Q: What does LDA on r²SCAN+rVV10 geometries give for a free-standing (001) film of 6 cation layers cut from tetragonal (P42/nmc) ZrO2 (indexed on a 3.6 × 3.6 × 5.2 Å cell, with 1 × (O replaced by NH) on each face per 26 Å² cell) (remark: not checked against measurements; sensitive to the arrangement of H)?
A: The absolute vacuum-level difference between the two surfaces is 0.00 eV.

Q: What does r²SCAN on r²SCAN+rVV10 geometries give for a freestanding anatase (I41/amd) TiO$_2$ (101) slab with 4 cation layers (2×1 cell, with 4 H2O taken up on each face per 39 Å² cell) (remark: not checked against measurements; some molecules are loosely bound and turn easily; sensitive to the arrangement of H)?
A: The absolute vacuum-level difference between the two surfaces is 0.01 eV.

Q: What does PBEsol on r²SCAN+rVV10 geometries give for a Pca2_1 Hf$_{0.5}$Zr$_{0.5}$O$_2$ (110) slab in vacuum (8 cation layers) (polar axis c, Hf and Zr in alternate planes, with 1 × (O replaced by NH) on each face per 37 Å² cell) (remark: not checked against measurements; sensitive to the arrangement of H)?
A: The absolute vacuum-level difference between the two surfaces is 0.01 eV.

Task: estimate the r²SCAN on r²SCAN+rVV10 geometries result for free-standing Al$_2$O$_3$(100) (θ parent phase, C2/m, thickness of 6 cation layers) (indexed on a 11.8 × 2.9 × 5.6 Å cell, 2×1 cell, with 1 NH3 taken up on each face per 33 Å² cell) (remark: not checked against measurements; sensitive to the arrangement of H).
Answer: absolute vacuum-level difference between the two surfaces 0.00 eV